Simulation summary

When a Zn atom (neighbours O at 2.02, 2.03 and 2.12 Å; H at 1.66 Å; nearest metal Zn at 2.80 Å; 1.54 Å from the defect) at an O vacancy holding one H (charge +1; as H on metal; the missing O was bonded to 1 In and 2 Zn; nearest metals Zn at 1.5 Å, Zn at 1.6 Å, In at 2.5 Å, Ga at 2.9 Å and Zn at 3.4 Å) in amorphous InGaZnO4 of low density (5.53 g/cm³) is calculated with r2SCAN (remark: not checked against measurements; a learned potential made the glass; without the cell's charged background, about 0.2 eV higher per unit of positive charge; with the core hole its sign may differ), the initial-state Zn 1s binding-energy shift (relative to its element's mean in the defect-free film) is 0.70 eV and the initial-state Zn 1s binding-energy shift (relative to the same atom without the defect) is 0.47 eV.
When a Zn atom (bonded to 4 O; 3.06 Å from the defect) at interstitial H (charge +1; as a hydroxyl; nearest metals Zn at 2.4 Å, Ga at 2.4 Å, In at 2.7 Å, Zn at 3.1 Å and In at 3.1 Å) in a-In–Ga–Zn–O with cation ratio In:Ga:Zn = 1:3:2 is calculated with r2SCAN (remark: not checked against measurements; a learned potential made the glass; without the cell's charged background, about 0.2 eV higher per unit of positive charge; with the core hole its sign may differ), the initial-state Zn 1s binding-energy shift (relative to its element's mean in the defect-free film) is -0.42 eV and the initial-state Zn 1s binding-energy shift (relative to the same atom without the defect) is 0.26 eV.
We ran r2SCAN on a Zn atom (bonded to 4 O; 3.17 Å from the defect) at an O vacancy (charge 0; the missing O was bonded to 1 Ga and 2 Zn; nearest metals Ga at 1.5 Å, Zn at 1.6 Å, Zn at 1.7 Å, Zn at 3.2 Å and Ga at 3.3 Å) in amorphous In-Ga-Zn oxide (In:Ga:Zn = 1:1:2) (remark: not checked against measurements; a learned potential made the glass; with the core hole its sign may differ) and found that its initial-state Zn 1s binding-energy shift (relative to its element's mean in the defect-free film) is 0.03 eV and its initial-state Zn 1s binding-energy shift (relative to the same atom without the defect) is 0.04 eV.
We ran r2SCAN on a Zn atom (bonded to 3 O and 1 H; to 4 O without the defect; 1.74 Å from the defect) at an O vacancy holding one H (charge +1; as H on metal; the missing O was bonded to 1 Ga and 3 Zn; nearest metals Zn at 1.5 Å, Zn at 2.1 Å, Zn at 2.1 Å, Ga at 2.4 Å and Zn at 3.4 Å) in amorphous ternary oxide containing gallium and zinc in a mole ratio of 1 to 5 (remark: not checked against measurements; a learned potential made the glass; without the cell's charged background, about 0.2 eV higher per unit of positive charge; with the core hole its sign may differ) and found that its initial-state Zn 1s binding-energy shift (relative to its element's mean in the defect-free film) is 0.36 eV and its initial-state Zn 1s binding-energy shift (relative to the same atom without the defect) is 0.96 eV.
We ran r2SCAN on a Zn atom (bonded to 5 O; 2.47 Å from the defect) at interstitial H (charge -1; as a hydroxyl; nearest metals Zn at 2.5 Å, Ga at 2.5 Å, In at 2.7 Å, In at 2.8 Å and Ga at 3.0 Å) in a-In–Ga–Zn–O with cation ratio In:Ga:Zn = 3:2:1 (remark: not checked against measurements; a learned potential made the glass; metals trap two of the electrons, and in HSE06 such forms are almost never as stable as charge +1; without the cell's charged background, about 0.2 eV higher per unit of positive charge; with the core hole its sign may differ) and found that its initial-state Zn 1s binding-energy shift (relative to its element's mean in the defect-free film) is -0.59 eV and its initial-state Zn 1s binding-energy shift (relative to the same atom without the defect) is -0.51 eV.
We ran r2SCAN on a Zn atom (bonded to 3 O and 1 H; to 4 O without the defect; 1.78 Å from the defect) at an O vacancy holding one H (charge -1; as H on metal; the missing O was bonded to 2 In and 1 Zn; nearest metals In at 1.6 Å, In at 1.8 Å, Zn at 2.3 Å, In at 3.2 Å and In at 3.3 Å) in amorphous ternary oxide containing indium and zinc in a mole ratio of 1 to 1 (remark: not checked against measurements; a learned potential made the glass; the structure isn't a minimum in HSE06; it may ionize in a larger cell; metals trap two of the electrons, and in HSE06 such forms are almost never as stable as charge +1; without the cell's charged background, about 0.2 eV higher per unit of positive charge; with the core hole its sign may differ) and found that its initial-state Zn 1s binding-energy shift (relative to its element's mean in the defect-free film) is 0.01 eV and its initial-state Zn 1s binding-energy shift (relative to the same atom without the defect) is 0.15 eV.
We ran r2SCAN on a Zn atom (bonded to 4 O; to 5 O without the defect; 2.43 Å from the defect) at an O vacancy (charge 0; the missing O was bonded to 1 In and 3 Zn; nearest metals In at 1.2 Å, Zn at 2.0 Å, Zn at 2.4 Å, Zn at 2.8 Å and Zn at 3.3 Å) in a-In–Ga–Zn–O with cation ratio In:Ga:Zn = 3:1:1 (remark: not checked against measurements; a learned potential made the glass; with the core hole its sign may differ) and found that its initial-state Zn 1s binding-energy shift (relative to its element's mean in the defect-free film) is 0.06 eV and its initial-state Zn 1s binding-energy shift (relative to the same atom without the defect) is 0.02 eV.
When a Zn atom (bonded to 4 O; to 5 O without the defect; 3.12 Å from the defect) at an O vacancy holding one H (charge -1; as H on metal; the missing O was bonded to 1 In, 1 Ga and 1 Zn; nearest metals Ga at 2.1 Å, Zn at 2.3 Å, Zn at 3.1 Å, In at 3.4 Å and Zn at 3.5 Å) in a-In–Ga–Zn–O with cation ratio In:Ga:Zn = 1:3:6 is calculated with r2SCAN (remark: not checked against measurements; a learned potential made the glass; it may ionize in a larger cell; metals trap two of the electrons, and in HSE06 such forms are almost never as stable as charge +1; without the cell's charged background, about 0.2 eV higher per unit of positive charge; with the core hole its sign may differ), the initial-state Zn 1s binding-energy shift (relative to its element's mean in the defect-free film) is -0.14 eV and the initial-state Zn 1s binding-energy shift (relative to the same atom without the defect) is -0.24 eV.
We ran r2SCAN on a Zn atom (neighbours O at 1.97, 2.01 and 2.03 Å; H at 1.61 Å; nearest metal Ga at 3.05 Å; 1.61 Å from the defect) at an O vacancy holding two H (charge +2; as one H on metal and a hydroxyl; the missing O was bonded to 2 In, 1 Ga and 1 Zn; nearest metals Zn at 1.9 Å, In at 2.2 Å, Ga at 2.4 Å, In at 2.6 Å and Zn at 3.2 Å) in a-In–Ga–Zn–O with cation ratio In:Ga:Zn = 2:1:2 (remark: not checked against measurements; a learned potential made the glass; without the cell's charged background, about 0.2 eV higher per unit of positive charge; with the core hole its sign may differ) and found that its initial-state Zn 1s binding-energy shift (relative to its element's mean in the defect-free film) is 0.84 eV and its initial-state Zn 1s binding-energy shift (relative to the same atom without the defect) is 0.44 eV.
When a Zn atom (bonded to 4 O; 3.16 Å from the defect) at an O vacancy holding one H (charge +1; as H on metal; the missing O was bonded to 1 Ga and 3 Zn; nearest metals Ga at 1.7 Å, Zn at 1.9 Å, Zn at 2.5 Å, Zn at 2.6 Å and Zn at 3.2 Å) in a-In–Ga–Zn–O with cation ratio In:Ga:Zn = 1:1:4 is calculated with r2SCAN (remark: not checked against measurements; a learned potential made the glass; includes a lasting rearrangement of the glass; without the cell's charged background, about 0.2 eV higher per unit of positive charge; with the core hole its sign may differ), the initial-state Zn 1s binding-energy shift (relative to its element's mean in the defect-free film) is 0.29 eV and the initial-state Zn 1s binding-energy shift (relative to the same atom without the defect) is -0.12 eV.
We ran r2SCAN on a Zn atom (bonded to 5 O; 3.76 Å from the defect) at interstitial H (charge +1; as a hydroxyl; nearest metals Ga at 2.5 Å, In at 2.7 Å, Ga at 2.8 Å, In at 3.1 Å and Ga at 3.2 Å) in a-In–Ga–Zn–O with cation ratio In:Ga:Zn = 1:4:1 (remark: not checked against measurements; a learned potential made the glass; without the cell's charged background, about 0.2 eV higher per unit of positive charge; with the core hole its sign may differ) and found that its initial-state Zn 1s binding-energy shift (relative to its element's mean in the defect-free film) is 0.65 eV and its initial-state Zn 1s binding-energy shift (relative to the same atom without the defect) is 0.02 eV.
When a Zn atom (bonded to 4 O; 3.84 Å from the defect) at interstitial H (charge +1; as a hydroxyl; nearest metals Zn at 2.4 Å, Zn at 2.5 Å, Zn at 2.5 Å, Zn at 2.6 Å and Zn at 2.7 Å) in amorphous ternary oxide containing indium and zinc in a mole ratio of 1 to 5 is calculated with r2SCAN (remark: not checked against measurements; a learned potential made the glass; includes a lasting rearrangement of the glass; without the cell's charged background, about 0.2 eV higher per unit of positive charge; with the core hole its sign may differ), the initial-state Zn 1s binding-energy shift (relative to its element's mean in the defect-free film) is 0.24 eV and the initial-state Zn 1s binding-energy shift (relative to the same atom without the defect) is -0.03 eV.
We ran r2SCAN on a Zn atom (bonded to 5 O; 3.46 Å from the defect) at an O vacancy holding one H (charge +1; as H on metal; the missing O was bonded to 3 In; nearest metals In at 2.1 Å, In at 2.2 Å, In at 2.6 Å, Zn at 3.3 Å and Zn at 3.5 Å) in a-In–Ga–Zn–O with cation ratio In:Ga:Zn = 3:1:2 (remark: not checked against measurements; a learned potential made the glass; without the cell's charged background, about 0.2 eV higher per unit of positive charge; with the core hole its sign may differ) and found that its initial-state Zn 1s binding-energy shift (relative to its element's mean in the defect-free film) is -0.12 eV and its initial-state Zn 1s binding-energy shift (relative to the same atom without the defect) is -0.20 eV.
When a Zn atom (bonded to 3 O; to 4 O without the defect; 1.54 Å from the defect) at an O vacancy (charge 0; the missing O was bonded to 4 Zn; nearest metals Zn at 1.5 Å, Zn at 1.9 Å, Zn at 2.2 Å, Zn at 2.3 Å and Zn at 3.3 Å) in amorphous ternary oxide containing indium and zinc in a mole ratio of 1 to 3 is calculated with r2SCAN (remark: not checked against measurements; a learned potential made the glass; includes a lasting rearrangement of the glass; with the core hole its sign may differ), the initial-state Zn 1s binding-energy shift (relative to its element's mean in the defect-free film) is 0.57 eV and the initial-state Zn 1s binding-energy shift (relative to the same atom without the defect) is 0.95 eV.
When a Zn atom (bonded to 4 O; to 5 O without the defect; 2.29 Å from the defect) at an O vacancy (charge +2; the missing O was bonded to 2 In and 2 Zn; nearest metals In at 2.2 Å, Zn at 2.3 Å, Zn at 2.4 Å, In at 2.5 Å and In at 3.4 Å) in a-In–Ga–Zn–O with cation ratio In:Ga:Zn = 4:2:3 is calculated with r2SCAN (remark: not checked against measurements; a learned potential made the glass; without the cell's charged background, about 0.2 eV higher per unit of positive charge; with the core hole its sign may differ), the initial-state Zn 1s binding-energy shift (relative to its element's mean in the defect-free film) is 0.13 eV and the initial-state Zn 1s binding-energy shift (relative to the same atom without the defect) is 0.66 eV.
When a Zn atom (neighbours O at 1.93, 1.96, 1.99 and 2.00 Å; nearest metal Zn at 2.94 Å; 2.61 Å from the defect) at interstitial H (charge +1; as a hydroxyl; nearest metals Zn at 2.6 Å, In at 2.8 Å, Zn at 2.8 Å, In at 2.9 Å and Ga at 3.0 Å) in amorphous In-Ga-Zn oxide (In:Ga:Zn = 5:1:3) is calculated with r2SCAN (remark: not checked against measurements; a learned potential made the glass; includes a lasting rearrangement of the glass; without the cell's charged background, about 0.2 eV higher per unit of positive charge; with the core hole its sign may differ), the initial-state Zn 1s binding-energy shift (relative to its element's mean in the defect-free film) is 0.10 eV and the initial-state Zn 1s binding-energy shift (relative to the same atom without the defect) is 0.41 eV.
When a Zn atom (bonded to 5 O; 3.71 Å from the defect) at an O vacancy holding one H (charge -1; as H on metal; the missing O was bonded to 1 In, 1 Ga and 1 Zn; nearest metals In at 1.7 Å, In at 2.0 Å, In at 2.3 Å, Zn at 2.3 Å and Zn at 3.7 Å) in amorphous In-Ga-Zn oxide (In:Ga:Zn = 5:1:6) is calculated with r2SCAN (remark: not checked against measurements; a learned potential made the glass; the structure isn't a minimum in HSE06; metals trap two of the electrons, and in HSE06 such forms are almost never as stable as charge +1; without the cell's charged background, about 0.2 eV higher per unit of positive charge; with the core hole its sign may differ), the initial-state Zn 1s binding-energy shift (relative to its element's mean in the defect-free film) is 0.00 eV and the initial-state Zn 1s binding-energy shift (relative to the same atom without the defect) is 0.06 eV.
When a Zn atom (bonded to 4 O; 3.67 Å from the defect) at an O vacancy holding one H (charge -1; as H on metal; the missing O was bonded to 4 Zn; nearest metals Zn at 1.6 Å, Zn at 1.8 Å, Zn at 1.9 Å, Zn at 2.1 Å and Zn at 2.9 Å) in amorphous ternary oxide containing gallium and zinc in a mole ratio of 1 to 2 is calculated with r2SCAN (remark: not checked against measurements; a learned potential made the glass; it may ionize in a larger cell; metals trap two of the electrons, and in HSE06 such forms are almost never as stable as charge +1; without the cell's charged background, about 0.2 eV higher per unit of positive charge; with the core hole its sign may differ), the initial-state Zn 1s binding-energy shift (relative to its element's mean in the defect-free film) is -0.11 eV and the initial-state Zn 1s binding-energy shift (relative to the same atom without the defect) is -0.28 eV.